SnGeSi6O16 in C2 by r2SCAN (remark: doubtful: it includes the strain energy of another functional's geometry) → mixing energy relative to GeSi3O8 and SnSi3O8 in the C2 structure 0.975 meV/atom